crystal, case, theory, remark, offset of the solid's Fermi-referenced Nb 3d binding energy from the vacuum-referenced Nb 3d ionization energy of gaseous NbF5 [eV]
amorphous SiO2 film with Ru(0001) top and bottom electrodes and 1.1 × 10¹⁴ cm⁻² of extra oxygen, added Nb atom (bonded to 4 O at 1.80 to 1.98 Å; 2.5 Å into the amorphous SiO2 from the electrode's outer plane) at Nb on Si's site (2.5 Å into the amorphous SiO2 from the electrode's outer plane) in a stack, r2SCAN ΔSCF, "atoms' shifts narrowly missed their lab check; one small model of the interface; a final state screened by an electron from the metal, up to 1 eV under the poorly screened one; the oxide's binding energies are probably too high", -11.78